Calculations on orthorhombic Ba10Cu3La2N6O6 (Immm, orthorhombic) with DFT-PBEsol yield a heat of formation of -1.52 eV atom⁻¹.
Calculations on monoclinic HO2Tl (P2_1/c, monoclinic) with r2SCAN+rVV10 yield a bulk modulus B0 of 112 GPa.
With DFT-r2SCAN, we obtain for the (111) surface of Ni8Zn3Si13 (F-43m) (no spin) a surface formation energy of 1.41 J/m^2.
With DFT-r2SCAN, we obtain for a neutral N vacancy in tetragonal Cr7FeMn4N12 (P4mm, tetragonal) (nitrogen chemical potential at its upper limit) a defect formation enthalpy ΔHf of 0.64 eV.